First-principles data

Q: What does DFT (r2SCAN) give for a hafnium-on-scandium substitution (Hf_Sc) (next to 8 Ag) in tetragonal Sc5RhAg4 (P4/mmm, No. 123) (sublattice concentration 1/20)?
A: The lattice constant a is 3.339 Å, the c-axis length is 17.23 Å, the average distance from the impurity site to the 8 nearest atoms is 2.898 Å and the ΔV_atom/V_atom is 0.015 %.

Q: What does r²SCAN+rVV10 give for a (001) film of GaBr2 (about 10 Å thick)?
A: The CBM depth below vacuum is 3.6 eV.

Q: What does DFT (r2SCAN) give for a silicon-on-carbon substitution (Si_C) (next to 3 Nb and 2 Ta) in hexagonal ordered Ta0.5Nb0.5C (P-6m2, No. 187) (sublattice concentration 1/16)?
A: The lattice constant a is 3.734 Å, the c-axis length is 4.471 Å, the average distance from the impurity site to the 5 nearest atoms is 2.389 Å and the ΔV_atom/V_atom is 3.079 %.

Q: What does MACE-MPA-0 (machine-learned potential) give for tetragonal In4TiVF2Cl8 (I4/mmm, No. 139)?
A: The bulk modulus K is 17 GPa.

Task: estimate the DFT-LDA result for Sb substituting for As in Sc3AsS2 (P-3m1) (1 in 4).
Answer: substitution energy 1.4 eV

Task: estimate the DFT (PBEsol) result for Ni substituting for Zn (site 1 of 2) in CrZn6 (I4/mmm) (1 in 24).
Answer: electronic density of states near the Fermi level (within about 0.4 eV) 0.482 states/eV per atom, spin polarisation of the electronic states near the Fermi level -8.62 %, M_tot per cell 2.373 μB and maximum spin magnetic moment on a single atom 2.147 μB

Q: What does hybrid DFT (HSE06) give for tetragonal Zr5Mo (P4/mmm, No. 123)?
A: The calculated E_gap is 0.0 eV.

Q: What does DFT-LDA give for a copper-on-iridium substitution (Cu_Ir) in rhombohedral Ba6IrPt2 (R-3, No. 148) (sublattice concentration 1/4)?
A: The electronic density of states near the Fermi level (within about 0.4 eV) is 0.620 states/eV per atom.